Simulation summary

Task: estimate the ωB97M-V/SMD//B3LYP-D4 with no outer waters result for aqueous-phase [Ti(C2H4NO2)(OH)(H2O)3]2+ (distorted octahedral, singlet, ligand bound by 1 O on N and 1 carbonyl O, protonated at amide N; ligand, in any protonation state: acetohydroxamate).
Answer: Wiberg bond order from Ti to the ligand's O on N 0.83, WBO(Ti–O, ligand carbonyl) 0.48, Wiberg bond index (WBI) between Ti and the hydroxo ligand 1.28, WBI_min(Ti–OH2) 0.38 and largest Ti–water Wiberg bond order 0.42